{"formula": "reaction Si2Cl6* → 2 SiCl3* on Si-terminated PtSi(011) (axes b < a < c) precovered with 5.7 Cl per nm²", "case": "slab cell with a surface area of 1.58 nm²", "xc": "r2SCAN+rVV10//rev-vdW-DF2", "remark": "the same calculation in rev-vdW-DF2 missed its lab check on clean surfaces' barriers; the surface itself rearranges; the layer rearranges into a higher form than its reference, and a lower one may exist; a lower path, on which other bonds change too, may exist", "energy barrier for the surface reaction from the adsorbed initial state [eV]": 3.99}
{"formula": "CH₂CH* → C₂H₂* + H* on Al-precovered Al/Rh-terminated RhAl(110) (15.8 Al/nm²)", "case": "slab cell with a surface area of 1.01 nm²", "xc": "optB88-vdW//rev-vdW-DF2", "remark": "the same calculation in rev-vdW-DF2 missed its lab check on clean surfaces' barriers; the surface itself rearranges", "energy barrier for the surface reaction from the adsorbed initial state [eV]": 0.96, "reverse barrier referenced to the products adsorbed separately [eV]": 0.79}
{"formula": "reaction NiCp2* → Ni(cyclo[CCHCHCHCH])(Cp)* + H* on Ni/Si-terminated NiSi(111) precovered with 5.2 Cl per nm²", "case": "slab cell with a surface area of 1.54 nm²", "xc": "r2SCAN+rVV10//rev-vdW-DF2", "remark": "the same calculation in rev-vdW-DF2 missed its lab check on clean surfaces' barriers; the layer rearranges into a higher form than its reference, and a lower one may exist; the search may have missed a lower arrangement of the layer", "energy barrier for the surface reaction from the adsorbed initial state [eV]": 1.15, "ΔETS relative to the clean surface (gas-phase reference for both) [eV]": 0.98}
{"formula": "reaction Zr(CH3NCH2)(N(CH3)2)3* → Zr(N(CH3)2)3* + CH3NCH2* on Al-terminated D023-ZrAl3(110)", "xc": "RPBE//rev-vdW-DF2", "energy barrier for the surface reaction from the adsorbed initial state [eV]": 1.01}
{"formula": "MoOCl₃* → MoCl₃* + O* on Mo(110) already carrying 10.7 × 10¹⁴ NH/cm²", "case": "slab cell with a surface area of 1.12 nm²", "xc": "optB88-vdW//rev-vdW-DF2", "remark": "the same calculation in rev-vdW-DF2 missed its lab check on clean surfaces' barriers; the layer rearranges into a higher form than its reference, and a lower one may exist; it may split as it lands; further bonds break past the saddle", "energy barrier for the surface reaction from the adsorbed initial state [eV]": 1.19}
{"formula": "N₂H₄* dissociation to 2 NH₂* on Ru(0001) pre-covered with 5.9 O atoms/nm²", "case": "slab cell with a surface area of 1.02 nm²", "xc": "RPBE//rev-vdW-DF2", "energy barrier for the surface reaction from the adsorbed initial state [eV]": 0.42, "reverse barrier referenced to the products adsorbed separately [eV]": 1.41, "ΔETS relative to the clean surface (gas-phase reference for both) [eV]": 0.03}
{"formula": "reaction TiCpCl3* → TiCpCl2* + Cl* on Si-terminated C54-TiSi2(111) precovered with 7.3 CH3 per nm²", "case": "slab cell with a surface area of 1.36 nm²", "xc": "optB88-vdW//rev-vdW-DF2", "remark": "the same calculation in rev-vdW-DF2 missed its lab check on clean surfaces' barriers; the surface itself rearranges; the layer rearranges into a lower form than its reference; the barrier may be too high, as the path starts above the reactants' lowest state; counts from the reactant's rearranged layer; the top may be too high, as its layer is in a higher form than the reactant's; may include a further rebuilding of the surface", "energy barrier for the surface reaction from the adsorbed initial state [eV]": 1.21}
{"formula": "dissociation step *CHCHCCHCCH → *CHCCHCCH + *CH on the (100) facet of Ir", "xc": "optB88-vdW//rev-vdW-DF2", "remark": "the same calculation in rev-vdW-DF2 missed its lab check", "energy barrier for the surface reaction from the adsorbed initial state [eV]": 1.11}
{"formula": "Si₃H₈* dissociation to SiH₃SiH₂SiH₂* + H* on the (110) face of Si-terminated Mo₃Si carrying 3.7 N(CH₃)₂ per nm²", "case": "slab cell with a surface area of 1.35 nm²", "xc": "r2SCAN+rVV10//rev-vdW-DF2", "remark": "the same calculation in rev-vdW-DF2 missed its lab check on clean surfaces' barriers; the layer rearranges into a higher form than its reference, and a lower one may exist; an adsorbate has partly split; the search may have missed a lower arrangement of the layer", "energy barrier for the surface reaction from the adsorbed initial state [eV]": 0.24}
{"formula": "reaction Ti(HN(CH3)2)(N(CH3)2)2CpN* → Ti(N(CH3)2)2CpN* + HN(CH3)2* on N/Ti-terminated TiN(100)", "xc": "rev-vdW-DF2", "remark": "this method missed its lab check; only an estimate, as no saddle converged", "energy barrier for the surface reaction from the adsorbed initial state [eV]": 0.27}
{"formula": "reaction Al(hfac)(CH3)2* → Al(CH3)2* + hfac* on Al/Cu-terminated η2-CuAl(001) (axes b < c < a)", "case": "hfac: hexafluoroacetylacetonate", "xc": "optB88-vdW//rev-vdW-DF2", "remark": "the same calculation in rev-vdW-DF2 missed its lab check; the path may rise further; a lower path, on which other bonds change too, may exist; only an estimate, as no saddle converged", "energy barrier for the surface reaction from the adsorbed initial state [eV]": 1.12, "apparent activation energy relative to the gas-phase reactant [eV]": -1.94}
{"formula": "COH* scission to CO* + H* on Si-terminated ZrSi₂ (021) (axis convention c < a < b)", "xc": "rev-vdW-DF2", "remark": "this method missed its lab check", "energy barrier for the surface reaction from the adsorbed initial state [eV]": 0.49}
{"formula": "the reaction N2O* → N2* + O* on Rh(111) precovered with 2.5 Me-amd per nm²", "case": "1.57 nm² cell, Me-amd: N,N'-dimethylacetamidinate", "xc": "RPBE//rev-vdW-DF2", "remark": "the reactant is unbound in this method, so this means little", "energy barrier for the surface reaction from the adsorbed initial state [eV]": 0.08}
{"formula": "IrF₆* → IrF₅* + F* on Si-terminated IrSi(011) (b < a < c) with 7.6 Cl nm⁻² preadsorbed", "case": "slab cell with a surface area of 1.57 nm²", "xc": "rev-vdW-DF2", "remark": "this method missed its lab check on clean surfaces' barriers; the barrier may be too high, as the path starts above the reactants' lowest state; the layer rearranges into a higher form than its reference, and a lower one may exist; the saddle is mainly another motion than the bond's breaking", "energy barrier for the surface reaction from the adsorbed initial state [eV]": 0.31}
{"formula": "loss of one H atom from adsorbed Hf(CH₃) to the Hf/N-terminated HfN(100) surface, leaving Hf(CH₂)* and H*", "xc": "RPBE//rev-vdW-DF2", "remark": "the barrier may be too low, as DFT didn't follow the whole path", "energy barrier for the surface reaction from the adsorbed initial state [eV]": 0.61}
{"formula": "Al(CH₃)₂Cl(ads) → Al(CH₃)₂(ads) + Cl(ads) on Me-amd-precovered (3.0 nm⁻²) Al/Ni-terminated NiAl(110)", "case": "1.64 nm² cell, Me-amd: N,N'-dimethylacetamidinate", "xc": "r2SCAN+rVV10//rev-vdW-DF2", "remark": "the same calculation in rev-vdW-DF2 missed its lab check on clean surfaces' barriers", "energy barrier for the surface reaction from the adsorbed initial state [eV]": 0.76, "apparent activation energy relative to the gas-phase reactant [eV]": 0.20}
{"formula": "the reaction Mo(N(CH3)2)4* → Mo(CH3NCH2)(N(CH3)2)3* + H* on Mo/Si-terminated tetragonal MoSi2(110)", "xc": "optB88-vdW//rev-vdW-DF2", "remark": "the same calculation in rev-vdW-DF2 missed its lab check", "energy barrier for the surface reaction from the adsorbed initial state [eV]": 0.67, "apparent activation energy relative to the gas-phase reactant [eV]": -3.41}
{"formula": "breakdown of Co(CH₂CHCH₂)(CO)₂ already adsorbed on Co/Si-terminated CoSi₂(110) into Co(CH₂CHCH₂)(CO)* and CO*", "xc": "r2SCAN+rVV10//rev-vdW-DF2", "remark": "the same calculation in rev-vdW-DF2 missed its lab check; the saddle is mainly another motion than the bond's breaking", "energy barrier for the surface reaction from the adsorbed initial state [eV]": 0.62}
{"formula": "reaction SiClN(C(CH3)(NCH3))(CH3)* → Me-amd* + SiCl* on Sc/Si-terminated ScSi(010) (axes c < a < b)", "case": "Me-amd: N,N'-dimethylacetamidinate", "xc": "rev-vdW-DF2", "remark": "this method missed its lab check; the barrier may be far too high, as the path may not begin at the reactant's lowest pose", "energy barrier for the surface reaction from the adsorbed initial state [eV]": 0.59}
{"formula": "CCHCHCHC* → CCHCHCC* + H* on Al-precovered Al/Ir-terminated IrAl(110) (15.6 Al/nm²)", "case": "slab cell with a surface area of 1.02 nm²", "xc": "optB88-vdW//rev-vdW-DF2", "remark": "the same calculation in rev-vdW-DF2 missed its lab check on clean surfaces' barriers; the surface itself rearranges", "energy barrier for the surface reaction from the adsorbed initial state [eV]": 1.95, "reverse barrier referenced to the products adsorbed separately [eV]": 1.24, "ΔETS relative to the clean surface (gas-phase reference for both) [eV]": -0.09}
{"formula": "AlH(CH₃)₂Cl* → AlH(CH₃)₂* + Cl* on the Al-terminated Ni₂Al₃(101̄1) surface", "xc": "rev-vdW-DF2", "remark": "this method missed its lab check; an earlier saddle may be higher", "energy barrier for the surface reaction from the adsorbed initial state [eV]": 0.09}
{"formula": "the reaction Co(iPr-amd)2* → Co(iPr-amd)* + iPr-amd* on Co/Si-terminated CoSi(100) precovered with 10.2 H per nm²", "case": "1.56 nm² cell, iPr-amd: N,N'-diisopropylacetamidinate", "xc": "r2SCAN+rVV10//rev-vdW-DF2", "remark": "the same calculation in rev-vdW-DF2 missed its lab check on clean surfaces' barriers; the energy of spin polarization is rev-vdW-DF2's; close to its periodic image, so may depend on the cell's size; only an estimate, as no saddle converged; the slab's lower magnetic state isn't used; may be bound too weakly, as this method favours another spin", "energy barrier for the surface reaction from the adsorbed initial state [eV]": 0.18}
{"formula": "Al(CH₃)₂Cl_ad → Al(CH₃)Cl_ad + CH₃_ad on Br-precovered Al₃Ti(110) (Al-term., 8.6 Br_ad/nm²)", "case": "slab cell with a surface area of 1.4 nm²", "xc": "optB88-vdW//rev-vdW-DF2", "remark": "the same calculation in rev-vdW-DF2 missed its lab check on clean surfaces' barriers; the surface itself rearranges; the layer rearranges into a lower form than its reference; the layer has a lower arrangement that the search missed; counts from the reactant's rearranged layer; the top may be too high, as its layer is in a higher form than the reactant's; may include a further rebuilding of the surface; a lower path, on which other bonds change too, may exist; only an estimate, as no saddle converged", "energy barrier for the surface reaction from the adsorbed initial state [eV]": 4.74}
{"formula": "decomposition of surface-bound CHCHCHCHCH to surface-bound CHCHCHCHC and hydrogen adatom on Pt(111)", "xc": "rev-vdW-DF2", "remark": "this method missed its lab check", "energy barrier for the surface reaction from the adsorbed initial state [eV]": 0.53}